Computed values

1. barium selenide Ba2Se3 (space group #2), (010) face, 9.8 Å thick: DFT-HSE06 surface energy 0.38 J/m²
2. silver sulfide AgS2 (space group #69), mercury at the silver position (HgAg), 1 out of 10: rVV10 substitution energy 0.58 eV
3. francium copper fluoride FrCuF3 (space group #140): DFT-PBEsol elastic constant C44 20.89 GPa, Poisson's ratio (Hill average) 0.291, longitudinal speed of sound in a polycrystal 2.844 km/s, transverse speed of sound in a polycrystal 1.545 km/s, elastic Debye temperature 198.8 K
4. Ta-Nb-W compound Ta4NbW5 (space group #65): DFT-r2SCAN formation energy -0.08 eV per atom